Crystal	Symmetry	Case	Theory	Remark	Result
tetragonal ordered Cd0.2Zn0.8Se	I-4m2, #119	Dy dopant on a Cd site	r2SCAN with HSE06 band edges	4f levels left out	transition level above valence band (+1/0) 2.09 eV; transition level below conduction band (+1/0) 0.02 eV
BiScTe3	R3m	interstitial H	r2SCAN+rVV10 with HSE06 band edges	-	transition level above valence band (+1/-1) 0.70 eV; transition level below conduction band (+1/-1) 0.59 eV
alpha-PbO2-type SnO2	-	native O interstitial	DD-RSH-CAM	-	transition level above valence band (+3/+2) 0.19 eV; transition level below conduction band (+3/+2) 4.13 eV; transition level above valence band (+2/+1) 2.16 eV; transition level below conduction band (+2/+1) 2.16 eV; transition level above valence band (+1/0) 2.26 eV; transition level below conduction band (+1/0) 2.05 eV
(110) marcasite-type RuTe2 surface	Pnnm, #58	Te termination above Te and 2 Ru, from the bulk band edges	r²SCAN	-	ionization potential 4.95 eV
(103) tetragonal Ag2BeGeSe4 surface	I-4, #82	Se termination above Ge and, on the other side, Ag termination above Se and Ag	r²SCAN	-	mean surface energy 0.45 J/m²; mean tensile surface stress averaged over directions 0.5 N/m
monoclinic ordered AgAlTe0.5S1.5	C2, #5	antisite Te on the Al sublattice	r2SCAN with HSE06 band edges	-	transition level above valence band (+1/0) 1.13 eV; transition level below conduction band (+1/0) 1.46 eV; transition level above valence band (0/-1) 1.52 eV; transition level below conduction band (0/-1) 1.07 eV; transition level above valence band (-1/-2) 2.26 eV; transition level below conduction band (-1/-2) 0.33 eV
WC-type ZrSe	P-6m2	(0001) surface, ending in half a plane of Se over Zr	r²SCAN	-	outer atoms move out from slab middle (Se) -0.06 Å
AlAs	-	migration of the In interstitial, triply positive	HSE	-	migration barrier (in all three dimensions) 1.52 eV
sillenite Bi12SiO20	-	neutral Si vacancy, under silicon-rich conditions	r²SCAN	-	unrelaxed formation energy 15.32 eV; change of net moment 2 μB
Cu2ZnSi0.75Sn0.25S4	Pmn21, #31	random-alloy phase	HSE	-	gaps to the conduction edge at other points (near k = (0, 0, 0.4)) 2.41 eV
Ba5Mo2N7	P-1	(010) surface, ending in Ba over N, from the bulk band edges	r²SCAN	The ionisation energy lies outside the usual range, so it may be wrong	electron affinity 0.46 eV
clinosafflorite (CoAs2)	-	(100) face, As termination above Co	r²SCAN	-	surface energy 1.17 J/m²